Calculated properties

formula & symmetry & system & method & remark & result \\
\hline
β-trisilicon tetranitride & - & Mg-for-Si substitution paired with a P-for-Si substitution (MgSi–PSi), charge +1, spin 1, about C1 symmetry, nucleus: N with 2 Si at 1.74 Å and 1 Mg at 1.98 Å, with the most spin & r²SCAN on HSE06 geometries & - & quadrupole coupling eQVzz/h of ¹⁴N 4.58 MHz; net spin on the atom (in its Voronoi cell) 0.688 electrons \\
Si0.5Ge0.5(100)-(2×1), with one H on each dimer atom & - & band of the Ge-H stretch of GeH bonded to Ge and two Si (one mode per cell) at the reacting site before the step Si-H* + Hf(NEtMe)4 → Si-Hf(NEtMe)3* + HNEtMe, 1.2 nm² cell & rev-vdW-DF2 & one random arrangement of the alloy & harmonic wavenumber 1976 cm-1 \\
gas-phase proton-transfer reaction Al(C$_2$H$_5$)$_2$Cl + HCl → Al(C$_2$H$_5$)Cl$_2$ + C$_2$H$_6$ & - & - & ωB97M-V//ωB97X-D3(BJ) & - & Eckart tunneling factor at the highest transition state (100 °C) 1.2; Eckart tunneling factor at the highest transition state (200 °C) 1.1; Eckart tunneling factor at the highest transition state (300 °C) 1.1; Eckart tunneling factor at the highest transition state (400 °C) 1.1 \\
SiHCl$_3$(ads) → SiCl$_3$(ads) + H(ads) on the Rh(100) surface & - & - & harmonic transition-state theory on RPBE//rev-vdW-DF2 & it probably has a faster way to split; the saddle is mainly another motion than the bond's breaking & log10 of the backward rate constant in s⁻¹ (300 °C, per site at unit coverages) -2.4; log10 of the reaction probability per collision from the gas (300 °C) -8.4 \\
monoclinic HfO2 & P21/c & Sc on Hf's site next to Si on Hf's site, charge -2, spin 1/2, about C1 symmetry, nucleus: O with 1 Si at 1.66 Å, 1 Hf at 2.07 Å and 1 Sc at 2.19 Å, 1.66 Å from the atom with the most spin & r²SCAN on HSE06 geometries & in a test radical the isotropic part was over 25% off the all-electron value & isotropic ¹⁷O hyperfine coupling a -51.7 MHz; axial ¹⁷O hyperfine coupling b (A∥ = a + 2b) -9.22 MHz \\
α-quartz silicon(IV) oxide & - & Te-for-O substitution (TeO), charge +1, spin 1/2, about C1 symmetry, nucleus: O with 2 Si at 1.63 Å, 3.11 Å from the atom with the most spin & PBEsol on HSE06 geometries & - & isotropic ¹⁷O hyperfine coupling a -27.0 MHz; axial ¹⁷O hyperfine coupling b (A∥ = a + 2b) -6.07 MHz; quadrupole coupling eQVzz/h of ¹⁷O -4.84 MHz; net spin on the atom (in its Voronoi cell) 0.057 electrons \\
amorphous indium gallium zinc oxide with an atomic ratio of In:Ga:Zn = 1:3:2 & - & Ga atom (bonded to 4 O; 2.75 Å from the defect) at interstitial H (charge -1; as H on metal; nearest metals In at 1.8 Å, In at 2.3 Å, Ga at 2.4 Å, Ga at 2.7 Å and Ga at 3.1 Å) & DFT-r2SCAN & not checked against measurements; a learned potential made the glass; usually not the lowest form at this charge; includes a lasting rearrangement of the glass; without the cell's charged background, about 0.2 eV higher per unit of positive charge; with the core hole its sign may differ & initial-state Ga 1s binding-energy shift (relative to its element's mean in the defect-free film) 0.15 eV; initial-state Ga 1s binding-energy shift (relative to the same atom without the defect) 0.02 eV \\
diffusion of the pair of substitutional Zn and a vacancy on Al sites in bulk Al3Sc & - & - & DFT-PBEsol & the same calculation in r2SCAN missed its lab check & migration barrier 1.03 eV \\
GaN(0001) at an Cl coverage of 3/4 relative to the outermost Ga atoms & - & one impact of a neutral 15 eV Ar atom, normally incident, aimed 1.42 Å from Cl at height 1.8 Å and 0.16 Å from Ga at depth 0.1 Å, substrate temperature 0 K, depths relative to the highest substrate atom, negative above it & r²SCAN molecular dynamics & one trajectory, not a mean & kinetic energy of the slab (at 251.2 fs) 5.19 eV; kinetic energy of the slab (at 335.4 fs) 4.45 eV \\
clean (110) facet of rutile-structured GeO$_2$ & - & reaction Ge* + Hhfac(g) → Ge(hfac)* + H* (on O) at a top Ge atom (originally bonded to 5 O), 1.43 nm^2 surface supercell & RPBE//r²SCAN+rVV10 & not checked against measurements; sensitive to the slab's thickness & reaction energy of the ligand's uptake -0.11 eV \\
alpha-aluminum(III) oxide & - & C-for-Al substitution paired with a Zn-for-Al substitution (CAl–ZnAl), charge +3, spin 3/2, about C3 symmetry, nucleus: O with 4 Al at 1.83 to 2.04 Å, 2.72 Å from the atom with the most spin, mean of 3 alike & DD-PBE0 on HSE06 geometries & a state with opposed spins is lower; the ground state is unsure & isotropic ¹⁷O hyperfine coupling a -1.19 MHz; axial ¹⁷O hyperfine coupling b (A∥ = a + 2b) -1.28 MHz; quadrupole coupling eQVzz/h of ¹⁷O 1.79 MHz; net spin on the atom (in its Voronoi cell) 0.021 electrons \\
fluorinated wz-ZnO(10$\bar{1}$0), 11.9 F nm⁻² & - & ligand transfer F* + CH3COOH → CH3COO* + HF, which hands CH3COO to a top Zn atom (originally bonded to 4 F and 1 O), 1.34 nm^2 surface supercell & r²SCAN+rVV10 & this method missed its lab check on barriers; a lower path may exist; the surface is metastable, as it has a lower form & activation barrier (from the adsorbed state) 0.58 eV; transition-state energy (relative to the separated reactants) -0.78 eV; reverse barrier (from the adsorbed products) 0.12 eV; overall barrier (largest rise from any state to a later one, desorption included) 1.04 eV \\
VSi2 & P6222 & C trapped at a vacancy of V, C next to 4 Si and 1 V & r²SCAN+rVV10 on rescaled r²SCAN geometries & not checked against measurements & binding energy of interstitial C to the vacancy (positive if they attract, without zero-point energy) 0.90 eV; binding energy of interstitial C to the vacancy (positive if they attract, with zero-point energy from r2SCAN) 0.89 eV \\
gas-phase dissociative electron attachment e⁻ + Rh(NH2)(chd) → Rh(NH2)⁻ + chd & - & chd: 1,3-cyclohexadiene & CCSD(T)//ωB97X-D3(BJ) & not checked against measurements; some of this molecule's thresholds have a large triples correction & thermochemical threshold energy at 0 K 2.42 eV \\
bare anatase TiO2(101) & - & ordered monolayer of the thiol C11H25NS (R-SH → RS* + H*, R = 11-aminoundecyl, H* on a surface anion), 3.45 molecules per nm², 2 per cell & r²SCAN+rVV10 on rev-vdW-DF2 geometries & this kind of calculation missed its lab check; such changes were mostly too negative; protons moved, so the layer isn't quite the equation's product & change in work function on coating (the step in the vacuum level, with no band bending) -0.54 eV \\
amorphous In-Ga oxide (In:Ga = 3:1) & - & O atom (bonded to 3 In; 2.96 Å from the defect) at an O vacancy with one H 3.6 Å away (charge -1; as H on metal; the missing O was bonded to 3 In and 1 Ga; the metals nearest to the vacant site are Ga at 1.3 Å, In at 1.7 Å, In at 2.6 Å, In at 2.6 Å and In at 3.7 Å) & DFT-r2SCAN & such values missed their lab check; a learned potential made the glass; metals trap two of the electrons, and in HSE06 such forms are almost never as stable as charge +1 & quadrupole coupling C_Q of ¹⁷O 4.77 MHz; field-gradient asymmetry η 0.25 \\